With r²SCAN+D3(BJ), we obtain for neutral tin on the antimony site in tetragonal La4SnSb2 (space group I-42d) (28-atom supercell, elemental reference states) a formation energy of 0.94 eV.
Calculations on the neutral scandium vacancy in hexagonal Sc3Zr3FeBi2 (space group P-62m) (27-atom supercell, elemental reference states) with PBEsol yield a formation energy of 2.05 eV.
Calculations on neutral sulfur on the selenium site in tetragonal Zn4SSeTe2 (space group I-4) (32-atom supercell, elemental reference states) with r²SCAN yield a formation energy of -0.15 eV.
Calculations on a neutral Au-on-Ag antisite (next to 3 Ag, 6 Au and 3 In) in Au5Ag4In3 (space group Cm) (36-atom cell, from the pure elements) with PET-OMat-S (machine-learned potential) yield a formation energy of -0.05 eV.
With HSE06, we obtain for a neutral chlorine self-interstitial in orthorhombic Rb2PdF2Cl2 (space group Cmmm) (28-atom supercell, elemental reference states) (remark: doubtful: it includes the strain energy of another functional's geometry) a formation energy of 1.12 eV.
Calculations on the neutral fluorine vacancy (site 1 of 2) in monoclinic CsPd2F5 (space group C2/c) (32-atom supercell, elemental reference states) with r²SCAN (remark: doubtful) yield a formation energy of 2.00 eV.
Calculations on the neutral iron vacancy (site 4 of 5) in orthorhombic Fe7Co (space group Pmmm) (Co-rich limit, 32-atom supercell) with PBEsol yield a formation energy of 2.40 eV.
Calculations on the neutral silicon vacancy in trigonal Ti6Ge2Si (space group P31m) (54-atom supercell, elemental reference states) with r²SCAN yield a formation energy of 3.02 eV.
With SevenNet-0 (machine-learned potential), we obtain for neutral tungsten on the niobium site in hexagonal ZrNbW2N4 (space group P-6m2) (32-atom supercell, elemental reference states) a formation energy of 1.88 eV.
With PBEsol, we obtain for a neutral Hf vacancy in HfCo5 (space group F-43m) (24-atom cell, Co-rich) a formation energy of 4.02 eV.
Calculations on a neutral oxygen self-interstitial in trigonal RuTlTeO6 (space group P312) (27-atom supercell, elemental reference states) with HSE06 (remark: doubtful: it includes the strain energy of another functional's geometry) yield a formation energy of 2.85 eV.
Calculations on a neutral U-on-Ba antisite in Ba2UZnO6 (space group Fm-3m) (40-atom cell, from the pure elements) with HSE06 (remark: doubtful: it includes the strain energy of another functional's geometry) yield a formation energy of -0.98 eV.
Calculations on a neutral hydrogen interstitial in monoclinic Nb2Ti3C5 (space group C2/m) (30-atom supercell, elemental reference states) with SCAN+rVV10 (remark: doubtful: it includes the strain energy of another functional's geometry) yield a formation energy of 1.25 eV.
With r²SCAN, we obtain for the neutral scandium vacancy (site 3 of 4) in monoclinic YSc4In3N8 (space group Pm) (32-atom supercell, elemental reference states) a formation energy of 9.70 eV.
Calculations on neutral arsenic on the phosphorus site in orthorhombic In3GaP2As2 (space group Fmm2) (32-atom supercell, elemental reference states) with r²SCAN yield a formation energy of 0.00 eV.
With PBEsol, we obtain for neutral arsenic on the indium site (site 4 of 7) in monoclinic In7P4As3 (space group Cm) (42-atom supercell, elemental reference states) (remark: doubtful) a formation energy of 1.55 eV.
With HSE06, we obtain for the neutral silicon vacancy in tetragonal NpAu2Si2 (space group I4/mmm) (25-atom supercell, elemental reference states) (remark: doubtful: it includes the strain energy of another functional's geometry) a formation energy of 1.25 eV.
With BEEF-vdW, we obtain for a neutral Zn interstitial in SrPd2Zn (space group C2/m) (36-atom cell, from the pure elements) (remark: doubtful: it includes the strain energy of another functional's geometry) a formation energy of 2.62 eV.
Calculations on a neutral Se interstitial in Mg2SeTe (space group R3m) (52-atom cell, from the pure elements) with PET-OMAD-S (machine-learned potential) yield a formation energy of 0.78 eV.
With PBEsol, we obtain for the neutral scandium vacancy (next to 12 Fe, 1 Sc and 3 Ti) in rhombohedral Sc3TiFe8 (space group R3m) (36-atom supercell, elemental reference states) (remark: doubtful) a formation energy of 3.73 eV.
Calculations on neutral lanthanum on the platinum site in hexagonal CaLaPt2Ni6B2 (space group P6/mmm) (36-atom supercell, elemental reference states) with HSE06 (remark: doubtful: it includes the strain energy of another functional's geometry) yield a formation energy of 0.98 eV.
With SevenNet-l3i5 (machine-learned potential), we obtain for the neutral arsenic vacancy (site 1 of 3) in trigonal TeAs2 (space group P-3m1) (Te-rich limit, 63-atom supercell) (remark: doubtful: it includes the strain energy of another functional's geometry) a formation energy of 0.40 eV.
With r²SCAN+D3(BJ), we obtain for neutral antimony on the iodine site in monoclinic SbSI (space group C2/m) (36-atom supercell, elemental reference states) a formation energy of 2.57 eV.
Calculations on the neutral silver vacancy in tetragonal AgCu2Cl4 (space group P-42m) (28-atom supercell, elemental reference states) with r²SCAN yield a formation energy of 0.76 eV.